First-principles data

Formula & Space group & Case & Theory & Result \\
\hline
PtAu3 & P-6m2 & - & DFT-LDA & N(E) within ~0.2 eV of EF 0.384 states/eV per atom; Fermi-surface average of vF 8.887 10⁵ m/s \\
AgSn2 & Fm-3m & +1.6% biaxial strain in the (111) plane & MS-B86bl & N(E) within ~0.2 eV of EF 0.480 states/eV per atom; Fermi-surface average of vF 10.30 10⁵ m/s; half-trace of the in-plane stress tensor (compression negative) 0.000 GPa \\
LaScGa2 & Fm-3m & - & DFT (PBEsol) & Debye temperature from elastic wave velocities 301.6 K \\
ordered MgSe0.5Te0.5 & I-42d & at 1.5 GPa & PET-MAD-S 1.6 (machine-learned potential) & isotropic average of the lattice thermal conductivity tensor at 300 K 10.41 W/m·K; κph(300 K) perpendicular to the c axis 10.67 W/m·K; c-axis lattice thermal conductivity at 300 K 9.901 W/m·K; average κL at 300 K (isotopically pure) 10.92 W/m·K \\
LaSc3S4 & Pm-3m & - & HSE12 & V/N 19.8 Å3/atom \\
YScInGa & F-43m & - & DFT (r2SCAN) & cell parameter a 7.132 Å; density 5.829 g/cm^3; mean nearest-neighbour distance 3.088 Å \\
SrPt5 & P6/mmm & - & BEEF-vdW & formation energy per atom -0.54 eV/atom \\
GaPbIO6 & P312 & +0.5% biaxial strain in the (0001) plane & DFT (r2SCAN) & cell parameter a 5.179 Å; unit-cell parameter c 5.409 Å; density 6.605 g/cm^3; mean nearest-neighbour distance 1.978 Å; shortest Ga–X distance (X in the first shell) 1.991 Å; distance from Ga to its farthest first-shell neighbor 1.991 Å \\